Simulation summary

We ran r²SCAN on Ag2 Ru1 Sc8 (C2/m) and found that its scandium 3d occupation number per atom is 1.9, its band center ε_3d − E_F of occupied Sc states is -1.25 eV, its ruthenium 4d occupation number per atom is 7.5, its band center ε_4d − E_F of occupied Ru states is -2.32 eV, its silver 4d occupation number per atom is 9.7 and its band center ε_4d − E_F of occupied Ag states is -5.40 eV.